{"compound": "the gas-phase dissociative electron attachment e⁻ + ZrClBr → ZrBr + Cl⁻", "method": "PBE0-D3(BJ)//ωB97X-D3(BJ)", "remark": "not checked against measurements; a ground state's spin is unsure", "thermochemical threshold at 0 K [eV]": 1.73}
{"compound": "gas-phase dissociative electron attachment e⁻ + ZrCl3(NMe2) → ZrCl2(NMe2) + Cl⁻", "method": "ωB97M-V//ωB97X-D3(BJ)", "remark": "not checked against measurements", "thermochemical threshold at 0 K [eV]": 1.41}
{"compound": "gas-phase dissociative ionization e⁻ + SiH(NMe2) → SiH⁺ + NMe2 + 2 e⁻", "method": "B2GP-PLYP-D3(BJ)//ωB97X-D3(BJ)", "remark": "not checked against measurements", "thermochemical threshold at 0 K [eV]": 11.94}
{"compound": "gas-phase dissociative electron attachment e⁻ + ZnH(vinyl) → Zn(vinyl) + H⁻", "method": "ωB97M-V//ωB97X-D3(BJ)", "remark": "not checked against measurements", "thermochemical threshold at 0 K [eV]": 2.68}